Computed values

HSE run on RaB2C2 [I4/mcm] finished: computed minimum direct band gap = 0.90 eV, bandgap calculated with spin–orbit coupling (SOC) = 0.39 eV, computed direct gap E_g,dir with spin-orbit coupling included = 0.65 eV
HSE run on NaTiP2O7 [P2_1/c] finished: computed minimum direct band gap = 3.08 eV
HSE run on BaLa2MgO5 [Immm] finished: computed minimum direct band gap = 4.27 eV, bandgap calculated with spin–orbit coupling (SOC) = 4.02 eV
r2SCAN+U run on RaUO3 [Imma] finished: computed minimum direct band gap = 1.53 eV, bandgap calculated with spin–orbit coupling (SOC) = 1.29 eV